Compound	Symmetry	Method	⟨ε_2^inter⟩ (λ = 800–2500 nm)	Average 700–1350 nm optical absorption per particle volume for a small spherical nanoparticle in water [μm² per μm³]	Average 400–700 nm optical absorption per particle volume for a small spherical nanoparticle in water [μm² per μm³]
LaPd₅	P6/mmm, No. 191	r²SCAN	30.7	4.7	15.0